Calculated properties

Formula	Symmetry	Functional	Magnetic moment [μB per atom]
V-Pt compound V5Pt	C2/m	r2SCAN	0.0
InMg2PN4	Pmn2_1	r2SCAN	0.0